[HSE06] scandium gallium fluoride (Sc2GaF9) (space group P-3m1), under uniaxial strain of -1.2% in the [0001] direction (remark: doubtful: two programs disagree under PBEsol): electron effective mass = 4.08 m_e
[HSEsol] Ga4AlBAs4Sb2 (space group Cm): electron effective mass = 0.08 m_e
[PBEsol] barium titanium oxide (space group I4/m) (remark: doubtful): electron effective mass = 1.68 m_e [measured: BaTiO3 (phase not stated): electron mass 10 m_e (smallest effective mass, slightly oxygen-deficient)]
[HSE06] 9R perovskite barium metasilicate, ε_biax = +0.75% in the (0001) plane: electron effective mass = 0.40 m_e
[r2SCAN+rVV10] C26H34N4 (space group P-1), under 2 GPa pressure: electron effective mass = 1.92 m_e
[LDA] C10H4Br4N2 (space group Cc), at 2 GPa: electron effective mass = 2.53 m_e
[LDA] potassium tantalum oxide (space group Pm-3m), ε_biax = -1% in the (110) plane: electron effective mass = 0.37 m_e [measured: unstrained KTaO3 (perovskite, Pm-3m): electron mass 0.8 m_e (density-of-states, Seebeck coefficient)]
[LDA] PbB2HfO6 (space group R-3): electron effective mass = 0.70 m_e
[optB88-vdW] cesium gold hydride (Cs2AuH5) (space group I4mm): electron effective mass = 0.72 m_e
[r²SCAN] zinc silicate-V (space group Imma), ε_biax = -1.2% in the (100) plane: electron effective mass = 0.33 m_e
[PBEsol] rubidium gold hydride (Rb4AuH3) (space group Fmmm) (remark: doubtful): electron effective mass = 0.37 m_e
[BLYP] Bi2AlS4I (space group C2/m) (remark: doubtful): electron effective mass = 0.23 m_e